1. InGa₄P₃Sb₂ in Imm2, -0.8% [001] uniaxial strain: HSE06 a-axis lattice constant 4.099 angstrom, b 4.124 angstrom, length of lattice vector c 28.97 angstrom, density ρ 4.952 g/cm^3, ⟨dNN⟩ 2.469 angstrom, shortest In–neighbor distance in the first coordination shell 2.546 angstrom
2. strontium hafnium selenide (Sr₂HfSe₄) in P2₁/m: HSE06 formation energy -1.84 eV per atom
3. Sr2InAg4Ga3 in P-4m2: MS0 N(E) within ~0.2 eV of EF 0.438 states/eV per atom
4. FeCo₉Pt₂ intermetallic in P3m1, +2% biaxial strain parallel to (11-20): r²SCAN N(E) within ~0.4 eV of EF 0.770 states/eV per atom, spin polarization P close to the Fermi level -65.77 %, largest local magnetic moment (spin contribution) 3.085 μB